Calculated properties

According to PBEsol, orthorhombic Co2 Ni1 Pd1 [Pmm2] has a crystallographic density D_x of 10.15 g/cm^3, an average distance from each atom to its closest neighbor of 2.472 Å, an average bond length from Ni to its 12 closest atoms of 2.527 Å and an average bond length from Pd to its 12 closest atoms of 2.552 Å.
At the LDA level, the (010) surface of La3ScO6 [Amm2] (18.7 Å film) shows a VBM depth below vacuum of 4.94 eV.
At the LDA level, the Se(Te) defect (5-fold site) in monoclinic Co1 Ta1 Te2 [P21/c] (1 in every 16 substituted) shows a density of states within about 0.4 eV of the Fermi energy of 0.718 states/eV per atom.
At the r2SCAN level, rhombohedral La2 O6 Pt1 Zn1(11-20) surface [R-3] (5.7 Å thick film) shows a surface energy σ of 1.33 J m-2.
According to PBEsol, tetragonal In1 Ni3 [I4/mmm] has an average volume per atom of 12.5 Å³/atom.
At the HSE06 level, magnesium aluminium oxide spinel [Fd-3m] shows a bulk modulus K of 204 GPa. Experiment gives MgAl2O4 (Fd-3m) a bulk modulus of 194 GPa (spinel, high-pressure structure study).
According to TM, trigonal Al3 Cu1 Si2 Zr3 [P31m] (remark: doubtful: the average over energy may be far from the value at the Fermi level itself, and can even change the other way) has a density of states within about 0.4 eV of the Fermi energy of 0.395 states/eV per atom.
According to PBEsol, the Cu(Mg) defect in chalcopyrite magnesium silicon arsenide [I-42d] (1 in every 16 substituted) has a ΔE_sub of 1.70 eV.